DFT results

DFT-r2SCAN gives InAl$_{5}$N$_{6}$ [P3m1, #156] (under biaxial strain of -1% in the (0001) plane) a volume of 11 Å³/atom.
When CaWO4 (I41/a) is measured, a = 5.242, c = 11.372 Å (scheelite, 298 K, X-ray diffraction) and the density is 6.1 g/cm³ (scheelite, single crystal). DFT-r2SCAN predicts that calcium tungstate [I4$_{1}$/a, #88] has an a of 5.258 angstrom, a unit-cell edge length c of 11.36 angstrom, a D$_{calc}$ of 6.088 g/cm^3 and a mean distance to the closest neighbouring atom of 1.906 angstrom.